As_Se defect in a free-standing 1T-SnSe2 monolayer by HSE06 (remark: such sites, shapes and spins missed their lab check) → spin magnetic moment per supercell, charge state 0 1 μ_B, As–Sn bond length to the nearest neighbor (q = 0) 2.67 Å, net atomic charge of As from Bader analysis, charge state 0 -0.38 e, spin magnetic moment per supercell, charge state -1 0.0 μ_B, As–Sn bond length to the nearest neighbor (q = -1) 2.66 Å, net atomic charge of As from Bader analysis, charge state -1 -0.47 e
interstitial O atom in the vicinity of the a-ZrO2/a-Al2O3 interface, depth 4.4 Å in amorphous ZrO2 measured from interface 2, bonds to 2 O and 1 Zr in the +2 charge state and to 3 Zr in the -2 state by HSE06 (remark: one site in one model) → integrated spin density in charge state +1 1 μ_B, nearest-neighbor distance of the O atom, to O, charge state +1 1.297 Å, IAO charge of the O atom, charge state +1 -0.22 e, max. Hirshfeld spin per atom (O, q = +1) 0.51 μ_B
V_P near the interface of a HfO2 layer on the In-terminated InP(001) surface, site 8.0 Å inside InP from interface 1, where the upper (001) face of InP, terminated by cations, meets HfO2, with 4 In nearest neighbours by HSE06 (remark: one site in one model) → integrated spin density in charge state 0 1 μ_B, minimum indium–indium separation across the vacancy in the 0 charge state 3.20 Å, max. Hirshfeld spin per atom (In, q = 0) 0.27 μ_B
Al vacancy near the heterointerface of Al0.5Ga0.5N grown pseudomorphically on GaN(0001), d = 1.0 Å into Al0.5Ga0.5N from interface 2, (000-1) N-face of GaN abutting Al0.5Ga0.5N, NN: 4 N by HSE06 (remark: one site in one model) → integrated spin density in charge state 0 3 μ_B, minimum nitrogen–nitrogen separation across the vacancy in the 0 charge state 3.46 Å, max. Hirshfeld spin per atom (N, q = 0) 0.61 μ_B
Si vacancy near the SiO2/Si(001) interface (model 3), depth 0.5 Å in Si (interface 1), site coordinated by 4 Si by HSE06 (remark: one site in one model; its rebonding leaves an atom further out short of a bond) → integrated spin density in charge state -2 0.00 μ_B, minimum silicon–silicon separation across the vacancy in the -2 charge state 2.29 Å
single Ge vacancy in the near-interface region of GeO2 on (001)-oriented Ge, depth 8.4 Å in Ge (interface 2), site coordinated by 4 Ge by HSE06 (remark: one site in one model) → integrated spin density in charge state 0 0.00 μ_B, minimum germanium–germanium separation across the vacancy in the 0 charge state 3.16 Å
V_O + Cl near the interface of a-HfO2 on a-SiO2, a-HfO2 side of interface 1, d = 0.3 Å by HSE06 (remark: one site in one model) → integrated spin density in charge state 0 1 μ_B, d_min of the Cl atom (bond to Si, q = 0) 2.058 Å, IAO charge of the Cl atom, charge state 0 -0.17 e, max. Hirshfeld spin per atom (Hf, q = 0) 0.48 μ_B
C_O-H complex near the a-Al2O3/a-InGaZnO4 interface, a-InGaZnO4 side of interface 1, d = 1.2 Å by HSE06 (remark: one site in one model; its depth differs with its charge) → integrated spin density in charge state 0 1 μ_B, max. Hirshfeld spin per atom (C, q = 0) 0.60 μ_B
F substituting for Se in an isolated 2H-WSe2 monolayer biaxially stretched by 2% by HSE06 (remark: such sites, shapes and spins missed their lab check) → spin magnetic moment per supercell, charge state +1 0.0 μ_B, F–W bond length to the nearest neighbor (q = +1) 2.24 Å, net atomic charge of F from Bader analysis, charge state +1 -0.75 e, spin magnetic moment per supercell, charge state 0 1 μ_B, F–W bond length to the nearest neighbor (q = 0) 2.15 Å, net atomic charge of F from Bader analysis, charge state 0 -0.76 e
an O vacancy near the interface of amorphous ZrO2 on amorphous SiO2, 0.6 Å into the amorphous ZrO2 from interface 2, at a site bonded to 1 Si + 2 Zr by HSE06 (remark: one site in one model) → integrated spin density in charge state -2 0.00 μ_B, minimum Si-Zr distance across the vacancy (q = -2) 2.86 Å
near-interface interstitial H atom in the HfO2-on-GaN(0001) stack, a-HfO2/GaN(0001) (Ga face) interface 1, 1.0 Å into the a-HfO2, 1 O bonded at q = +1, 2 Hf bonded at q = -1 by HSE06 (remark: one site in one model; the H stays a proton, with its electrons on the stack's own atoms) → integrated spin density in charge state 0 1 μ_B, d_min of the H atom (bond to O, q = 0) 0.987 Å, IAO charge of the H atom, charge state 0 0.36 e, max. Hirshfeld spin per atom (Hf, q = 0) 0.30 μ_B
N at the O site near the SiO2-on-GaN polar-face interfaces, 2.6 Å inside the a-SiO2 layer, measured from interface 2 with the N-face (000-1) of GaN, site bonded to 2 Si atoms by HSE06 (remark: one site in one model) → integrated spin density in charge state 0 1 μ_B, d_min of the N atom (bond to Si, q = 0) 1.720 Å, IAO charge of the N atom, charge state 0 -0.75 e, max. Hirshfeld spin per atom (N, q = 0) 0.75 μ_B
oxygen interstitial (O_i) in the vicinity of the bixbyite In2O3(001)–amorphous Al2O3 interface, 7.5 Å into the bixbyite In2O3 from interface 1, bonded to 1 In + 2 O at charge +2, bonded to 4 In at charge -2 by HSE06 (remark: one site in one model) → integrated spin density in charge state +1 1 μ_B, nearest-neighbor distance of the O atom, to O, charge state +1 1.309 Å, IAO charge of the O atom, charge state +1 -0.15 e, max. Hirshfeld spin per atom (O, q = +1) 0.53 μ_B
Zr on Mo's site beside O on S's site in free-standing monolayer 2H-MoS2 by HSE06 (remark: may be a broken-symmetry spin state; such sites, shapes and spins missed their lab check) → spin magnetic moment per supercell, charge state 0 0.0 μ_B
one H atom on free-standing monolayer h-BN with a 21.8° tilt boundary of pentagons and heptagons, with B-B bonds, the relaxed defect's two sides differ, and one is called the upper, at the transition state for passing through by RPBE-D3(0) on r²SCAN+rVV10 geometries → M_tot (spin) 1 μ_B
one S atom on a suspended h-BN monolayer with a N-centred tetravacancy (the N and its three nearest neighbours removed), transition-state structure for through-plane transport by RPBE-D3(0) on r²SCAN+rVV10 geometries (remark: bonds of the sheet break open; the top is no saddle, but the path's highest minimum) → M_tot (spin) 2 μ_B, largest opposing on-site moment, absolute value inside the PAW augmentation sphere 0.17 μ_B, largest per-atom magnetic moment, absolute size within its PAW sphere 0.38 μ_B